First-principles data

## TiFeCoGe (titanium iron cobalt germanide) (space group F-43m, No. 216)
DFT (r2SCAN) results
largest atomic moment: 1.45 μB
magnetisation: 0.00 T
size of the spin polarisation at Fermi level: 0.00 %
lead of parallel spins over the best other order: -64 meV per magnetic atom